DFT results

BaCdPH (R-3m); r2SCAN meta-GGA; mean Bader charge (Ba): 1.40 e; mean Bader charge (Cd): 0.49 e; mean Bader charge (P): -1.30 e; mean Bader charge (H): -0.58 e
Cs2CaNb6Cl18 (R-3); r2SCAN+rVV10; mean Bader charge (Cs): 0.88 e; mean Bader charge (Ca): 1.62 e; mean Bader charge (Nb): 1.39 e; mean Bader charge (Cl): -0.65 e
Sr3FeN3 (Cmcm); r2SCAN meta-GGA; mean Bader charge (Sr): 1.41 e; mean Bader charge (Fe): 0.81 e; mean Bader charge (N): -1.68 e
V8CrAl2 (C2/m); r2SCAN meta-GGA; mean Bader charge (V): 0.15 e; mean Bader charge (Cr): -0.72 e; mean Bader charge (Al): -0.22 e
Y4SbTe3 (Pm-3m); r2SCAN+rVV10; mean Bader charge (Y): 1.66 e; mean Bader charge (Sb): -1.89 e; mean Bader charge (Te): -1.59 e
GdAuZn2 (Cmcm); r2SCAN meta-GGA; mean Bader charge (Gd): 1.55 e; mean Bader charge (Au): -1.33 e; mean Bader charge (Zn): -0.11 e
Ca3Ni3Al (Cmcm); r2SCAN meta-GGA; mean Bader charge (Ca): 1.27 e; mean Bader charge (Ni): -1.52 e; mean Bader charge (Al): 0.75 e
K3PuP2S8 (P21/c); r2SCAN+rVV10; mean Bader charge (K): 0.85 e; mean Bader charge (Pu): 1.84 e; mean Bader charge (P): 1.68 e; mean Bader charge (S): -0.97 e
NaCe3S6 (Cmc21); r2SCAN meta-GGA; mean Bader charge (Na): 0.86 e; mean Bader charge (Ce): 1.97 e; mean Bader charge (S): -1.13 e
Sr2GaTaO6 (C2/m); r2SCAN meta-GGA; mean Bader charge (Sr): 1.63 e; mean Bader charge (Ga): 2.04 e; mean Bader charge (Ta): 2.98 e; mean Bader charge (O): -1.38 e
Y2FeIr2 (Immm); r2SCAN meta-GGA; mean Bader charge (Y): 1.69 e; mean Bader charge (Fe): 0.17 e; mean Bader charge (Ir): -1.77 e
Mn4Ni15Ga (P4/mmm); r2SCAN meta-GGA; mean Bader charge (Mn): 0.68 e; mean Bader charge (Ni): -0.21 e; mean Bader charge (Ga): 0.44 e
CaNiGa3 (Cmcm); r2SCAN meta-GGA; mean Bader charge (Ca): 1.38 e; mean Bader charge (Ni): -0.62 e; mean Bader charge (Ga): -0.25 e
Sn2AsSe (I41/amd); r2SCAN+rVV10; mean Bader charge (Sn): 0.82 e; mean Bader charge (As): -0.76 e; mean Bader charge (Se): -0.88 e
CsRb2Ag2Cl7 (I4/mmm); r2SCAN+rVV10; mean Bader charge (Cs): 0.87 e; mean Bader charge (Rb): 0.88 e; mean Bader charge (Ag): 0.83 e; mean Bader charge (Cl): -0.61 e
Rb3AuSe2 (R-3c); r2SCAN+rVV10; mean Bader charge (Rb): 0.79 e; mean Bader charge (Au): -0.30 e; mean Bader charge (Se): -1.03 e
KBr2F11 (I4/mcm); r2SCAN meta-GGA; mean Bader charge (K): 0.94 e; mean Bader charge (Br): 2.51 e; mean Bader charge (F): -0.54 e
liberite (Li2BeSiO4); r2SCAN meta-GGA; mean Bader charge (Li): 0.90 e; mean Bader charge (Be): 1.76 e; mean Bader charge (Si): 3.31 e; mean Bader charge (O): -1.72 e
Ca2CoC (I-42d); r2SCAN meta-GGA; mean Bader charge (Ca): 1.22 e; mean Bader charge (Co): -0.73 e; mean Bader charge (C): -1.68 e
Ba2RuIrGa6 (Fm-3m); r2SCAN meta-GGA; mean Bader charge (Ba): 1.04 e; mean Bader charge (Ru): -0.99 e; mean Bader charge (Ir): -1.49 e; mean Bader charge (Ga): 0.06 e
CaPbAc2O6 (P21/c); r2SCAN meta-GGA; mean Bader charge (Ca): 1.56 e; mean Bader charge (Pb): 2.07 e; mean Bader charge (Ac): 2.27 e; mean Bader charge (O): -1.36 e
OsCl2F3 (P-1); r2SCAN+rVV10; mean Bader charge (Os): 2.27 e; mean Bader charge (Cl): -0.27 e; mean Bader charge (F): -0.58 e
K2TlF3 (C2/m); r2SCAN meta-GGA; mean Bader charge (K): 0.87 e; mean Bader charge (Tl): 0.81 e; mean Bader charge (F): -0.85 e
La2Cu3Ga4Al (P-4m2); r2SCAN meta-GGA; mean Bader charge (La): 1.50 e; mean Bader charge (Cu): -0.56 e; mean Bader charge (Ga): -0.60 e; mean Bader charge (Al): 1.09 e
ZnTi2Se4 (Fd-3m); r2SCAN meta-GGA; mean Bader charge (Zn): 0.84 e; mean Bader charge (Ti): 1.62 e; mean Bader charge (Se): -1.02 e
hollandite-type KIr4O8 (C2/m); r2SCAN meta-GGA; mean Bader charge (K): 0.88 e; mean Bader charge (Ir): 1.70 e; mean Bader charge (O): -0.96 e
Pt3SnBi2 (Cmcm); r2SCAN meta-GGA; mean Bader charge (Pt): -0.77 e; mean Bader charge (Sn): 0.93 e; mean Bader charge (Bi): 0.69 e
NiAs-type VP; r2SCAN meta-GGA; mean Bader charge (V): 1.22 e; mean Bader charge (P): -1.22 e
Ca2PtTe4O10Cl2 (P-1); r2SCAN meta-GGA; mean Bader charge (Ca): 1.67 e; mean Bader charge (Pt): 0.88 e; mean Bader charge (Te): 2.33 e; mean Bader charge (Cl): -0.69 e; mean Bader charge (O): -1.21 e
Ba2Pd6InP (R-3m); r2SCAN meta-GGA; mean Bader charge (Ba): 1.34 e; mean Bader charge (Pd): -0.48 e; mean Bader charge (In): 0.38 e; mean Bader charge (P): -0.19 e
FeV2O6 (P21/c); r2SCAN+U; mean Bader charge (Fe): 1.97 e; mean Bader charge (V): 2.31 e; mean Bader charge (O): -1.10 e
Cs3Ce2PaSe6 (C2/m); r2SCAN+rVV10; mean Bader charge (Cs): 0.76 e; mean Bader charge (Ce): 1.76 e; mean Bader charge (Pa): 2.03 e; mean Bader charge (Se): -1.30 e